Simulation summary

formula & case & method & remark & result \\
\hline
gaseous Mg(SH) & name: (sulfanyl)magnesium & binary-encounter-Bethe (BEB) theory on G0W0 levels//ωB97X-D3(BJ) & this method missed its lab check & peak value of the total electron ionisation cross-section Q$_{ion}$ 8.50 Å² \\
PbF$_2$ (β polymorph), (111) surface & reaction Pb(acac)* + F* + Hacac(g) → Pb(acac)2* + HF(g) at a top Pb atom (originally bonded to 7 F), A = 1.35 nm² per surface cell & ωB97M-V//r2SCAN+rVV10 & not checked against measurements; a state may be metastable; may include a rearrangement of the surface & ligand uptake energy (negative = exothermic) 0.15 eV \\
bare NiSi(010), in the setting Pnma, whose b is the shortest axis & surface Ni atom (bonded to H and 5 Si, and to Si of the adsorbate; 0.2 Å above the adsorbate-free surface's top heavy atom) beside intact adsorbed SiH3(NMe2), coverage 0.89 per nm² & r2SCAN ΔSCF on r2SCAN+rVV10 geometries & its lab check passed, but had no case like this; the thin slab distorts; the surface is metastable, as it has a lower form & Ni 2p3/2 BE shift from the substrate signal -0.46 eV; initial-state contribution to the substrate-referenced nickel 2p3/2 binding-energy shift -0.26 eV; Ni 2p3/2 core-level shift from the substrate line (final-state part only) -0.20 eV \\
α-Al$_2$O$_3$ & gallium–lanthanum defect pair (Ga$_{Al}$–La$_{Al}$), charge +1, spin 1/2, about C1 symmetry, nucleus: Ga with 5 O at 1.82 to 2.12 Å, part of the defect, 2.36 Å from the atom with the most spin & DD-PBE0 on HSE06 geometries & - & e²qQ/h for ⁶⁹Ga 28.0 MHz; net unpaired spin inside the atomic Voronoi polyhedron -0.007 electrons \\